{"formula": "otherwise unpassivated Si(001)-2×1 surface", "case": "band of the bend of SiH bonded to Ge and two Si (the higher in wavenumber of 2 such; one mode per cell) at the reacting site before the step H* + Cl* → HCl(g) (at the two atoms of one dimer (Si-H and Ge-Cl)), 2.4 nm² cell", "xc": "rev-vdW-DF2", "band position (harmonic approximation) [cm-1]": 597}
{"formula": "hydroxylated (101) face of α-cristobalite SiO2 with 4.9 OH nm⁻² present as single silanols", "case": "band of the O-H stretch of hydrogen-bonded OH bonded to Si (the higher in wavenumber of 2 such; one mode per cell) at the reacting site after the step Hf-O-H* + SiCl4 → Hf-O-SiCl3* + HCl (earlier: HfCl4 binds at O-H and loses Cl as HCl, then H2O replaces the grafted group's Cl with OH, releasing HCl (three times)), 1.6 nm² cell", "xc": "r2SCAN+rVV10", "remark": "such values missed their lab check in r2SCAN+rVV10; the product may have lower forms", "band position (harmonic approximation) [cm-1]": 3481, "harmonic wavenumber after deuteration (H → D) [cm-1]": 2542}